At the r2SCAN+rVV10 with HSE06 band edges level, I-42d ZnSnP2(110) on I-42d CuGaSe2(110) shows a valence band offset (ZnSnP2 relative to CuGaSe2) of -0.00864 eV and a conduction band offset (ZnSnP2 relative to CuGaSe2) of 0.345 eV.

According to r2SCAN+rVV10 with HSE06 band edges, an AlF3(01-12)/ZnO(10-10) stack has a valence band offset (AlF3 relative to ZnO) of -4.75 eV and a conduction band offset (AlF3 relative to ZnO) of 3.47 eV.

According to r2SCAN+rVV10 with HSE06 band edges, a Pb2O3(100)/perovskite CaSnO3(001) stack has a valence band offset (Pb2O3 relative to CaSnO3) of 1.78 eV and a conduction band offset (Pb2O3 relative to CaSnO3) of -0.441 eV.

At the r2SCAN+rVV10 with HSE06 band edges level, I4/mcm RbN3(112) on I4/mcm KN3(112) shows a valence band offset (RbN3 relative to KN3) of -0.0677 eV and a conduction band offset (RbN3 relative to KN3) of -0.0289 eV.

At the r2SCAN+rVV10 with HSE06 band edges level, a BeTe(110)/AlGaAs2(100) [zincblende (110)] stack shows a valence band offset (BeTe relative to AlGaAs2) of -0.109 eV and a conduction band offset (BeTe relative to AlGaAs2) of 0.525 eV.

According to r2SCAN+rVV10 with HSE06 band edges, P-31m SrSb2O6(10-11) on R-3c Al2O3(01-12) has a valence band offset (SrSb2O6 relative to Al2O3) of -0.292 eV and a conduction band offset (SrSb2O6 relative to Al2O3) of -3.63 eV.

According to r2SCAN+rVV10 with HSE06 band edges, a KCl(110)/SrGd2O4(001) stack, lattice match 2 (remark: 4f levels left out) has a valence band offset (KCl relative to SrGd2O4) of -1.65 eV and a conduction band offset (KCl relative to SrGd2O4) of -0.144 eV.

At the r2SCAN+rVV10 with HSE06 band edges level, a rhombohedral LaAlO3(11-20)/CuBS2(101) stack shows a valence band offset (LaAlO3 relative to CuBS2) of -2.60 eV and a conduction band offset (LaAlO3 relative to CuBS2) of -0.0926 eV.

According to r2SCAN+rVV10 with HSE06 band edges, R-3c GaF3(10-14) on Pbcn MgNb2O6(010) has a valence band offset (GaF3 relative to MgNb2O6) of -1.89 eV and a conduction band offset (GaF3 relative to MgNb2O6) of 0.687 eV.

At the r2SCAN+rVV10 with HSE06 band edges level, R-3c Al2O3(01-12) on F-43m LiZnN(110) shows a valence band offset (Al2O3 relative to LiZnN) of -2.89 eV and a conduction band offset (Al2O3 relative to LiZnN) of 3.41 eV.

At the r2SCAN+rVV10 with HSE06 band edges level, Cc Cu2SiSe3(010) on P-4m2 HgCdTe2(100) [zincblende (110)] shows a valence band offset (Cu2SiSe3 relative to HgCdTe2) of 0.305 eV and a conduction band offset (Cu2SiSe3 relative to HgCdTe2) of 1.29 eV.

According to r2SCAN+rVV10 with HSE06 band edges, a BeTe(110)/Si(110) stack, lattice match 3 has a valence band offset (BeTe relative to Si) of -0.315 eV and a conduction band offset (BeTe relative to Si) of 0.953 eV.

At the r2SCAN+rVV10 with HSE06 band edges level, a PbF2(110)/InAs(110) stack, lattice match 2 shows a valence band offset (PbF2 relative to InAs) of -2.95 eV and a conduction band offset (PbF2 relative to InAs) of 2.19 eV.

At the r2SCAN+rVV10 with HSE06 band edges level, a cubic ZnS(110)/HfO2(010) (Pbca) stack shows a valence band offset (ZnS relative to HfO2) of 2.19 eV and a conduction band offset (ZnS relative to HfO2) of -0.411 eV.

At the r2SCAN+rVV10 with HSE06 band edges level, Pm-3m KMgF3(100) on I4/mcm SrS2(112), fit 3 shows a valence band offset (KMgF3 relative to SrS2) of -5.69 eV and a conduction band offset (KMgF3 relative to SrS2) of 1.73 eV.

At the r2SCAN+rVV10 with HSE06 band edges level, a KrF2(101)/rhombohedral Al2O3(01-12) stack shows a valence band offset (KrF2 relative to Al2O3) of -0.716 eV and a conduction band offset (KrF2 relative to Al2O3) of -4.27 eV.

At the r2SCAN+rVV10 with HSE06 band edges level, Fm-3m CaO(100) on I4/mmm Ca4Sb2O(001) shows a valence band offset (CaO relative to Ca4Sb2O) of -2.56 eV and a conduction band offset (CaO relative to Ca4Sb2O) of 1.38 eV.

According to r2SCAN+rVV10 with HSE06 band edges, a ferroelectric orthorhombic HfO2(100)/Bi2Te2S(0001) stack has a valence band offset (HfO2 relative to Bi2Te2S) of -2.64 eV and a conduction band offset (HfO2 relative to Bi2Te2S) of 3.17 eV.

According to r2SCAN+rVV10 with HSE06 band edges, a BaF2(110)/BaSe(100) stack has a valence band offset (BaF2 relative to BaSe) of -4.70 eV and a conduction band offset (BaF2 relative to BaSe) of 1.47 eV.

At the r2SCAN+rVV10 with HSE06 band edges level, a CaS(100)/Sr2Nb2O7(010) stack shows a valence band offset (CaS relative to Sr2Nb2O7) of 2.26 eV and a conduction band offset (CaS relative to Sr2Nb2O7) of 1.60 eV.

At the r2SCAN+rVV10 with HSE06 band edges level, a PbBrF(001)/PbS(100) stack shows a valence band offset (PbBrF relative to PbS) of -3.42 eV and a conduction band offset (PbBrF relative to PbS) of -0.599 eV.

At the r2SCAN+rVV10 with HSE06 band edges level, a hexagonal BN(0001)/hexagonal Si3N4(10-10) stack shows a valence band offset (BN relative to Si3N4) of -0.604 eV and a conduction band offset (BN relative to Si3N4) of -0.877 eV.

At the r2SCAN+rVV10 with HSE06 band edges level, P63mc GaN(11-20) on C2/c NdNbO4(010) (remark: 4f levels left out) shows a valence band offset (GaN relative to NdNbO4) of 1.72 eV and a conduction band offset (GaN relative to NdNbO4) of -0.264 eV.

According to r2SCAN+rVV10 with HSE06 band edges, a CdF2(111)/CaTe(100) stack has a valence band offset (CdF2 relative to CaTe) of -4.62 eV and a conduction band offset (CdF2 relative to CaTe) of -1.41 eV.

According to r2SCAN+rVV10 with HSE06 band edges, a SiC(110) (F-43m)/TmNiSb(110) stack (remark: 4f levels left out) has a valence band offset (SiC relative to TmNiSb) of -1.61 eV and a conduction band offset (SiC relative to TmNiSb) of 0.227 eV.

According to r2SCAN+rVV10 with HSE06 band edges, a Lu2Si2O7(110)/RbYS2(11-20) stack has a valence band offset (Lu2Si2O7 relative to RbYS2) of -2.15 eV and a conduction band offset (Lu2Si2O7 relative to RbYS2) of 1.35 eV.

According to r2SCAN+rVV10 with HSE06 band edges, Fm-3m BaF2(110) on P42/mnm SnO2(110) has a valence band offset (BaF2 relative to SnO2) of -2.21 eV and a conduction band offset (BaF2 relative to SnO2) of 3.77 eV.

At the r2SCAN+rVV10 with HSE06 band edges level, a Bi2Te3(0001)/Sb2Te3(0001) stack shows a valence band offset (Bi2Te3 relative to Sb2Te3) of -0.503 eV and a conduction band offset (Bi2Te3 relative to Sb2Te3) of -0.453 eV.

At the r2SCAN+rVV10 with HSE06 band edges level, a V2O5(001)/Cs2SnCl6(111) stack shows a valence band offset (V2O5 relative to Cs2SnCl6) of -1.70 eV and a conduction band offset (V2O5 relative to Cs2SnCl6) of -2.79 eV.

According to r2SCAN+rVV10 with HSE06 band edges, an AgBr(100)/Ba3TiS5(001) stack has a valence band offset (AgBr relative to Ba3TiS5) of -0.369 eV and a conduction band offset (AgBr relative to Ba3TiS5) of -0.629 eV.

At the r2SCAN+rVV10 with HSE06 band edges level, a monoclinic Al2O3(100)/CrN(100) stack shows a valence band offset (Al2O3 relative to CrN) of -3.23 eV and a conduction band offset (Al2O3 relative to CrN) of 1.79 eV.

According to r2SCAN+rVV10 with HSE06 band edges, P63/mmc CuScO2(10-10) on P63mc Al4SiC4(10-10) has a valence band offset (CuScO2 relative to Al4SiC4) of -1.86 eV and a conduction band offset (CuScO2 relative to Al4SiC4) of -0.140 eV.